First-principles data

crystal, symmetry, theory, remark, calculated E_g [eV], measured
intermetallic Hf7Zn, Cmm2, r2SCAN meta-GGA, -, 0.00, -
HgNiS2 (mercury nickel sulfide), P21/c, HSE06 with spin-orbit coupling, -, 1.41, -
ordered AgGaSe1.5S0.5, C2, HSE06 hybrid DFT, -, 1.59, -
CsBrCl4, P-1, HSE06 hybrid DFT, -, 3.66, -
Na2AuAs (sodium gold arsenide), Cmcm, HSE06 hybrid DFT, -, 0.69, -
NaNbSi2O7·3H2O, P1, r2SCAN meta-GGA, -, 4.13, -
CdSnGeS4, I-4, DD-RSH-CAM with spin-orbit coupling, -, 2.28, -
spinel CdRh2O4, -, HSE06 hybrid DFT, -, 2.75, -
Bi2AsS2, C2/m, HSE06 hybrid DFT, -, 0.63, -
Tl2Mo3Te3 (thallium molybdenum telluride), P-6m2, r²SCAN+rVV10, -, 0.00, -
NaGa(SeO3)2, Pnma, HSE06 hybrid DFT, -, 5.05, -
ErTaO4 (erbium tantalum oxide), P2/c, HSE06 hybrid DFT, 4f levels left out, 5.89, -
Cs3AgO (cesium silver oxide), R-3, r2SCAN meta-GGA, -, 1.71, -
tetragonal AgO, -, HSE06 hybrid DFT, -, 0.94, "AgO (monoclinic, P21/c): band gap = 0.7 eV"
Nb2O5 (niobium oxide), C2, HSE06 hybrid DFT, -, 3.69, Nb2O5 (phase not stated): band gap = 3.4 eV (n-type)
BaGeTeO6, P312, DD-r²SCANH with spin-orbit coupling, -, 6.67, -